Computed values

Al$_{3}$Cu$_{2}$NiHfSc$_{2}$ [Amm2, no. 38] / PBEsol / density of states within about 0.2 eV of the Fermi level: 0.505 states/eV per atom / shear modulus (Hill average): 58.41 GPa / Young's modulus (Hill average): 150.8 GPa / Poisson's ratio (Hill average): 0.291 / longitudinal speed of sound in a polycrystal: 5.638 km/s / transverse speed of sound in a polycrystal: 3.059 km/s
Zr2TiSe6 [P-31m] / r2SCAN+D3(BJ) / volume: 24 Å³ per atom
CsNa2Bi [P-3m1], neutral Na vacancy (11-fold site), 32-atom cell, from the pure elements / AM05 (remark: doubtful: it includes the strain energy of another functional's geometry) / defect formation energy: 1.3 eV
Sr2Ca6IrPd [Fm-3m], neutral N interstitial, 40-atom cell, from the pure elements / r2SCAN / defect formation energy: -1.9 eV